First-principles data

Ge2Te3 (P63/mmc) was studied in rev-vdW-DF2, where its magnetization M equals 0.00 Bohr magnetons per atom. Within r²SCAN, strontium lanthanum oxide (Sr₂LaO₃) (Immm) is found to have a magnetization M of 0.00 Bohr magnetons per atom. sodium tetrachlorobismuthate (NaBiCl₄) (P2₁2₁2) was studied in r2SCAN+rVV10, where its magnetization M equals 0.00 Bohr magnetons per atom. Within r²SCAN, RhSbTe (P2₁3) is found to have a magnetization M of 0.00 Bohr magnetons per atom. scandium titanium nitride (ScTiN₂) (P4/nmm) was studied in r2SCAN+rVV10, where its magnetization M equals 0.00 Bohr magnetons per atom. AgCuO2 (I41/a) was studied in r2SCANh, where its magnetization M equals 0.00 Bohr magnetons per atom. Within r²SCAN, CdMn₅Al₄As₄Se₆ (R3m) is found to have a magnetization M of 0.00 Bohr magnetons per atom. Within GGA-PBEsol, Li3Hg5Bi (P-62m) is found to have a magnetization M of 0.00 Bohr magnetons per atom. Within r²SCAN, PbTi2SnO6 (R3m) is found to have a magnetization M of 0.00 Bohr magnetons per atom. Within r2SCAN+D4, zirconium niobium telluride (ZrNbTe) (P4/nmm) is found to have a magnetization M of 0.00 Bohr magnetons per atom. AuS (Imma) was studied in r²SCAN, where its magnetization M equals 0.00 Bohr magnetons per atom. Within HSE, silver zinc platinum oxide (Ag₂ZnPtO₄) (P2/c) is found to have a magnetization M of 0.00 Bohr magnetons per atom. Within r²SCAN, MgRhAl4 (Pmma) is found to have a magnetization M of 0.00 Bohr magnetons per atom. Within r²SCAN, scandium tantalum nitride (Sc₄TaN₅) (I4/m) is found to have a magnetization M of 0.00 Bohr magnetons per atom. KLuMg6S8 (P-3m1) was studied in r²SCAN, where its magnetization M equals 0.00 Bohr magnetons per atom. Sn3GeO8 (Immm) was studied in r²SCAN, where its magnetization M equals 0.00 Bohr magnetons per atom. V5MoSi2 (P-4m2) was studied in r²SCAN (remark: the magnetic order is undecided), where its magnetization M equals 0.08 Bohr magnetons per atom. gallium tungsten selenide (GaWSe₃) (P3) was studied in r2SCAN+rVV10, where its magnetization M equals 0.00 Bohr magnetons per atom. Within r²SCAN, intermetallic MnNi₈ (I4/mmm) is found to have a magnetization M of 1.02 Bohr magnetons per atom. Within r2SCAN+rVV10, MgGa2S4 (Fd-3m) is found to have a magnetization M of 0.00 Bohr magnetons per atom. intermetallic Li₃Mn₃Sn₂ (P-3m1) was studied in r²SCAN, where its magnetization M equals 0.00 Bohr magnetons per atom. zinc gallium phosphide (Zn₃Ga₄P₆) (C222) was studied in HSE, where its magnetization M equals 0.00 Bohr magnetons per atom. Mg₂As₂Te₂Se₃ (P-3m1) was studied in r2SCAN+rVV10, where its magnetization M equals 0.00 Bohr magnetons per atom. Within HSE, strontium tin oxide (SrSn₃O₄) (P-62c) is found to have a magnetization M of 0.00 Bohr magnetons per atom. calcium cadmium arsenide (Ca₂CdAs₂) (Pnma) was studied in HSE, where its magnetization M equals 0.00 Bohr magnetons per atom. Sc₄Ge₂O₄Te (I4/mmm) was studied in r²SCAN, where its magnetization M equals 0.00 Bohr magnetons per atom. Within r²SCAN, CuBe2BS4 (Pmn21) is found to have a magnetization M of 0.00 Bohr magnetons per atom. Within r²SCAN, LaNiSbO₆ (P312) is found to have a magnetization M of 0.00 Bohr magnetons per atom. lithium palladium beryllium boride (LiPd₂Be₁₃B₂) (Amm2) was studied in r²SCAN, where its magnetization M equals 0.00 Bohr magnetons per atom. Within r²SCAN, lithium palladium hydride (LiPd₃H₄) (Cccm) is found to have a magnetization M of 0.00 Bohr magnetons per atom. calcium lanthanum yttrium telluride (CaLaY₂Te₄) (P4/mmm) was studied in r2SCAN+rVV10, where its magnetization M equals 0.00 Bohr magnetons per atom. Within r²SCAN, Li2HfPd2Ag (P4/mmm) is found to have a magnetization M of 0.00 Bohr magnetons per atom.